Calculated properties

Formula  Case  Method  Remark  Result
Sb2Te3  Te primary knock-on atom (PKA), tetradymite structure, bonded to 6 Sb, 140-atom cell at 0 K, at r2SCAN+rVV10's lattice, kicked along [0.07 -1 0.93 0.13], 47° from pointing at a bonded neighbour, on a line that passes 1.9 Å from the Te atom 4.0 Å ahead  r²SCAN molecular dynamics  not checked against measurements  stored energy of the relaxed damage for a recoil energy of 13.1 eV 4.33 eV; stored energy of the relaxed damage for a recoil energy of 14.3 eV 4.21 eV
MoF6 adsorbed on Si0.5Ge0.5(100), with OH on each dimer's Si and H on its Ge, on alternate sides of the row  coverage 0.82 per nm², reacted: split into MoF5 (on Ge) and F (on Si), 1 Mo-F bond opened  r²SCAN+rVV10  not checked against measurements; one random arrangement of the alloy; other products may be lower  E_ads for reactive adsorption from the gas phase (negative if exothermic) -1.43 eV
the aqueous cleavage of the Si-Si bond of SiF3-SiH2BH3⁻ (a cluster model of boron-doped silicon) by F⁻  3 further explicit waters, etchant at 1 mol/L, associative path  ωB97M-V/SMD//B3LYP-D4  this method missed its lab check; continuum solvation is poor at so high a charge; a lower path may exist  Gibbs free energy of activation ΔG‡ at 25 °C for the greatest climb from the reactants or any previously reached minimum 131.5 kJ/mol; common logarithm of the transition-state theory (TST) rate per bond per second in 1 molar etchant at 25 °C -10.2; Eyring log(k_2/M⁻¹ s⁻¹) per bond at 25 °C and infinite dilution -10.2
RuO4 on O-precovered (12.3 O/nm²) Ru/Si-terminated CsCl-type RuSi(110)  0.97 nm² cell  rev-vdW-DF2  the surface itself rearranges; the layer rearranges into a higher form than its reference, and a lower one may exist; an adsorbed state may be short-lived; the layer has a lower arrangement that the search missed; the search may have missed a lower arrangement of the layer; may include a further rebuilding of the surface  minimum adsorbate–surface Ru–Si distance 2.50 Å; shortest Ru(adsorbate)–Ru(surface) bond length 2.84 Å; minimum adsorbate–surface O–Si distance 1.63 Å; minimum adsorbate–surface O–Ru distance 2.09 Å; longest Ru-O bond length in the adsorbate 2.37 Å
bixbyite In2O3  chromium-for-indium substitution (CrIn), C2-symmetric In site, neutral, 3 unpaired electrons  HSE06  -  d(Cr–O) for the 2 closest O atoms 2.02 Å; Cr–O bond-stretching force constant (2 nearest O neighbours) 3.1 eV/Å²; d(Cr–O) for the 3rd–4th nearest O atoms 2.07 Å; Cr–O stretching force constant for the 3rd to 4th nearest O atoms 2.0 eV/Å²; 5th to 6th shortest Cr–O interatomic distance 2.09 Å; Cr–O stretching force constant for the 5th to 6th nearest O atoms 0.8 eV/Å²
HF-mediated Si–O bond scission in the SiO2 model cluster SiF3-OSiH3 in water  2 further explicit waters, etchant at 1 mol/L, associative path  r²SCAN-D4/SMD//B3LYP-D4  this method missed its lab check; the change with temperature is unreliable  common logarithm of the transition-state theory (TST) rate per bond per second in 1 molar etchant at 80 °C 5.7
bond scission step Al(CH3)2Cl* → Al(CH3)2* + Cl* on the Al/Ni-terminated (110) facet of NiAl decorated with Al adatoms at 12.8 nm⁻²  0.94 nm² cell  rev-vdW-DF2  this method missed its lab check on clean surfaces' barriers; an adsorbed state may be short-lived; the surface itself rearranges; further bonds break past the saddle  activation energy of the reverse reaction from the separately adsorbed products 0.12 eV
In2O3 (Ia-3) with F on 1.04% of the O sites (4.8×10²⁰ cm⁻³)  periodic array of neutral dopants, at the undoped r2SCAN lattice, no spin-orbit coupling  r2SCAN  not checked against measurements  dopant-induced energy shift of the lowest-lying state split from the valence-band edge -0.143 eV; SW of the lowest VBM sublevel 7 %; shift of the second-lowest VBM sublevel (doped − undoped) -0.005 eV; spectral weight of the second-lowest sublevel of the split valence band edge 91 %
threefold-coordinated Si with two Si and one O neighbours and a dangling bond, near the SiO2/Si(001) interface (model 3)  0.7 Å into the Si from interface 2, total charge +1, reaction: Si-H + H in a bond of the channel → bare Si + H2  HISS  one path at one site in one model; the H2 is bound to the site; the same calculation in HSE06 missed its lab check  energy of the initial state with respect to a lone neutral dangling bond, a free H2 molecule and a hole at the Si VBM -0.72 eV; transition-state energy E_TS referenced to an isolated neutral DB, H2(g) and a hole at the silicon valence band edge 0.63 eV; final-state energy relative to the isolated neutral dangling bond, gas-phase H2 and a hole at the Si VBM -0.26 eV
gaseous Hf(OMe)3  name: trimethoxohafnium  G0W0@ωB97X-D3(BJ)//ωB97X-D3(BJ)  not checked against measurements  binding energy of occupied level 7, counted from the highest, with levels of like energy grouped 15.8 eV; binding energy of occupied level 8, counted from the highest, with levels of like energy grouped 21.8 eV; binding energy of occupied level 9, counted from the highest, with levels of like energy grouped 30.0 eV; binding energy of occupied level 10, counted from the highest, with levels of like energy grouped 39.4 eV
niobium solute at the Σ11[1-10](113) symmetrical tilt grain boundary in face-centered cubic copper  one solute atom per 0.85 nm²  r2SCAN  this method missed its lab check  ΔE_seg for the most stable segregation site, bulk Cu substitutional reference (negative = attractive) -0.31 eV
HfO2 on Si(001)  Hf atom (bonded to 7 O at 2.04 to 2.36 Å; 3.1 Å from the defect's centre; 3.0 Å into the amorphous HfO2 from the interface) at an O vacancy with added 2 H (charge 0; at the interface) in a stack  r²SCAN ΔSCF on HSE06 geometries  atoms' shifts narrowly missed their lab check; one small model of the interface; the frozen core made Hf's shifts 21% too large in test molecules  Hf 4f binding energy shift relative to the average inside the defect-free amorphous HfO2 -0.12 eV
reaction WO2Cl2* → WO2Cl* + Cl* on Si-terminated tetragonal WSi2(112) precovered with 4.8 CH3 per nm²  1.24 nm² cell  RPBE//rev-vdW-DF2  the barrier may be far too high, as the path may not begin at the reactant's lowest pose; the saddle has no imaginary mode on a rigid slab; the surface itself rearranges; the layer rearranges into a higher form than its reference, and a lower one may exist  transition-state energy relative to the gas-phase reactant 2.17 eV; change in transition-state energy from the clean surface, with both energies relative to the gas 3.15 eV
hydroxylated bixbyite Y2O3(111), with 3.1 bridging OH per nm²  band of the bend of OH bonded to three Y (the higher in wavenumber of 2 such; 2 modes per cell) at the reacting site before the step O-H* + MoO2Cl2 → O-MoO2Cl* + HCl, 1.9 nm² cell  PBEsol  not checked against measurements  infrared band strength per cell for out-of-plane polarisation 4.5 km/mol
wurtzite ZnO  lithium–copper defect pair (LiZn–CuZn), charge 0, spin 1, about Cs symmetry, nucleus: Cu with 4 O at 1.85 to 1.92 Å, part of the defect and with the most spin  PBEsol on HSE06 geometries  transition-metal guests' couplings missed their lab check; the orbital term is left out, and may be large  dipolar ⁶³Cu hyperfine coupling A_dip (A∥ = A_iso + 2A_dip) -37.2 MHz
amorphous In-Ga-Zn-O (In:Ga:Zn = 1:3:2)  Zn atom (bonded to 4 O; 2.97 Å from the defect) at an O vacancy (charge +2; the missing O was bonded to 1 In, 2 Ga and 1 Zn; nearest metals In at 2.0 Å, Ga at 2.3 Å, Zn at 2.4 Å, Ga at 2.4 Å and In at 2.7 Å)  HSE06 on r²SCAN geometries  such values missed their lab check; a learned potential made the glass; includes a lasting rearrangement of the glass; the sign means little, as η is near 1  zinc-67 quadrupolar coupling C_Q 16.0 MHz
interstitial oxygen near the interface between amorphous Al2O3 and the underlying amorphous InGa3Zn2O8  6.9 Å into the amorphous InGa3Zn2O8 from interface 2, bonded to 2 O at charge +2, bonded to 1 Ga + 2 In at charge -2  HSE06  one site in one model; the defect moves or rebonds away from this site; its depth differs with its charge  total spin moment in charge state -1 1 μ_B; nearest-neighbor distance of the O atom, to Ga, charge state -1 1.861 Å; q_IAO(O), charge state -1 -0.79 e; largest local magnetic moment by Hirshfeld analysis, on O, charge state -1 0.61 μ_B
amorphous In-Ga-O with In:Ga = 3:1  O atom (bonded to 4 In; 3.23 Å from the defect) at interstitial H (charge -1; as a hydroxyl; nearest metals In at 2.3 Å, In at 2.4 Å, In at 2.7 Å, In at 2.9 Å and In at 2.9 Å)  r2SCAN  such values missed their lab check; a learned potential made the glass; metals trap two of the electrons, and in HSE06 such forms are almost never as stable as charge +1  NQCC C_Q for ¹⁷O -2.04 MHz; EFG asymmetry parameter η 0.80
amorphous In-Zn-O with In:Zn = 1:5  H atom (of a hydroxyl; nearest O at 0.975 and 2.28 Å; its O has Zn at 2.04 Å (which has 4 O), Zn at 2.13 Å (4 O), Zn at 2.17 Å (5 O)) at interstitial H (charge +1; as a hydroxyl; nearest metals Zn at 2.4 Å, Zn at 2.4 Å, Zn at 2.5 Å, Zn at 2.8 Å and Zn at 2.8 Å)  r2SCAN  such values missed their lab check, which had only other elements; a learned potential made the glass  ²H quadrupolar coupling constant (C_Q) 0.273 MHz; EFG asymmetry parameter η 0.02
gas-phase conversion of Nb(OH)2Cl3 to Nb(OH)3Cl2 via protonolysis by H2O with release of HCl  -  PW6B95-D3(BJ)//ωB97X-D3(BJ)  the same calculation in ωB97M-V missed its lab check on transition metals' reaction enthalpies  ΔH_rxn at 298 K 7.3 kJ/mol
cyclo[C(O)CCHCHCHCH]* + * → cyclo[CCCHCHCHCH]* + O* over Ir(100)  -  optB88-vdW//rev-vdW-DF2  the same calculation in rev-vdW-DF2 missed its lab check  reaction barrier measured from the adsorbed reactant 1.16 eV
gaseous Ti(NHtBu)(OMe)3⁻  doublet, anion of: (tert-butylamido)trimethoxotitanium  ωB97X-D3(BJ)  -  lowest Hirshfeld spin density on a single methoxy group 0.01; highest Hirshfeld spin population on any one OMe ligand 0.04
TiO2-ended tetragonal SrTiO3(001) after HCl adsorption at 9.9 per nm² on the bare surface  reaction HCl(g) → HCl(surface, split or whole), 1.21 nm² cell  r²SCAN+rVV10  not checked against measurements; a rebuilt layer, which a real surface needn't reach  integral reaction energy at this coverage, averaged from zero coverage -1.28 eV; average reaction energy from 7.4 per nm² to this coverage -0.50 eV
first transition state in the aqueous cleavage of the Zr-O bond of ZrF3-OSi(OH)3 (a cluster model of a silicate of Zr) by HCl  3 further explicit waters, etchant at 1 mol/L, its parts already together, a path on which the metal first binds the new group; at this point: Zr-Cl forms  ωB97M-V/SMD//B3LYP-D4  -  Zr–O(leaving group) Wiberg bond index 0.74; intrinsic atomic orbital (IAO) charge on the Zr center 1.84 e; leaving-oxygen IAO charge -0.96 e; Wiberg index for the partially formed Zr-Cl bond 0.16